| formula | system | functional | remark | result |
|---|---|---|---|---|
| [Bi(NH3)4(H2O)4]3+ in water | dodecahedral, S = 0 | ωB97M-V/SMD//B3LYP-D4 with 12 explicit outer waters | - | sum of IAO charges on the outer-shell water molecules 0.43 e |
| reaction AlH3(N(CH3)3)(g) + MoO2Br2(g) → Mo(s) + 1/2 AlBr3(g) + 1/2 AlBr(g) + HCN(g) + 2 CO(g) + 11/2 H2(g) | - | optB88-vdW//rev-vdW-DF2 | this method missed its lab check, putting depositions too far uphill | reaction energy (electronic) 5.41 eV; thermodynamic driving force as ΔG of reaction at 200 °C, each gas at 1 bar -0.44 eV; thermodynamic driving force as ΔG of reaction at 300 °C, each gas at 1 bar -1.44 eV; thermodynamic driving force as ΔG of reaction at 400 °C, each gas at 1 bar -2.45 eV |